Computed values

We ran BEEF-vdW on Ti$_{2}$TaN$_{2}$ [C2/m] (compare: mixture) and found that its formation energy calculated with the BEEF-vdW functional is -1.320 eV/atom, its BEEF-vdW ensemble spread in E$_{form}$ is 0.179 eV/atom, its uncertainty in the energy above the competing-phase mixture is 3 meV/atom and its fraction of the ensemble in which it is lower in energy than the mixture of competing phases is 0.00 %.
We ran BEEF-vdW on LaTa$_{5}$N$_{4}$ [C2/m] (compare: mixture) and found that its formation energy calculated with the BEEF-vdW functional is -0.957 eV/atom, its BEEF-vdW ensemble spread in E$_{form}$ is 0.157 eV/atom, its uncertainty in the energy above the competing-phase mixture is 13 meV/atom and its fraction of the ensemble in which it is lower in energy than the mixture of competing phases is 0.00 %.
When YMgCu$_{4}$ [F$\bar{4}$3m] (compare: mixture) is calculated with BEEF-vdW, the formation energy calculated with the BEEF-vdW functional is -0.244 eV/atom, the BEEF-vdW ensemble spread in E$_{form}$ is 0.043 eV/atom, the uncertainty in the energy above the competing-phase mixture is 15 meV/atom and the fraction of the ensemble in which it is lower in energy than the mixture of competing phases is 98 %.
We ran BEEF-vdW on Ru$_{7}$C [R$\bar{3}$m] (compare: elements) and found that its formation energy calculated with the BEEF-vdW functional is 0.098 eV/atom and its BEEF-vdW ensemble spread in E$_{form}$ is 0.020 eV/atom.